Computed values

* Fe_5 cluster on TiN(111) with O at 100% of the next-layer N sites, unreacted with the surface: r2SCAN+rVV10 (remark: this method missed its lab check; a larger cell may hold a lower, longer shape; an idealized termination) heaped or upright minus flat-lying energy difference -0.21 eV
* cluster of 4 gold atoms on hydroxylated monoclinic HfO₂(1̄11) with terminal and bridging OH densities of 2.3 and 2.3 per nm², unreacted with the surface: HSE06+D3(BJ)//r2SCAN+rVV10 (remark: the same calculation in r2SCAN+rVV10 missed its lab check) heaped or upright minus flat-lying energy difference 0.49 eV